r²SCAN+D3(BJ)-ATM run on potassium iridium oxide (K2IrO4) (C2/m), neutral vacant iridium site, 28-atom cell (remark: doubtful: differences from other cells or methods may come from unequal k-meshes, smearings or other settings) finished: largest on-site spin moment = 0.980 μB
HSE06 run on palladium copper oxide (Pd3CuO6) (R3), neutral interstitial hydrogen atom, 40-atom cell, from the pure elements (remark: doubtful: it includes the strain energy of another functional's geometry) finished: formation enthalpy = -0.49 eV